First-principles data

compound & symmetry & system & theory & electron band mass [m_e] \\
\hline
TiRuAl$_2$ & F$\bar{4}$3m & +0.75% biaxial strain in the (111) plane & HSE06 hybrid DFT & 0.41 \\